Calculated properties

We ran Meep, on r2SCAN with the gap of HSE06 on InN (Pbca) and found that its ER of the wire-grid polarizer (WGP) at 193 nm is 36.4 dB and its TM transmittance of the wire-grid polarizer at 193 nm is 29 %.